Calculated properties

r²SCAN run on tetragonal CaPt2Ga2(103) slab (I4/mmm) finished: electron work function = 4.2 eV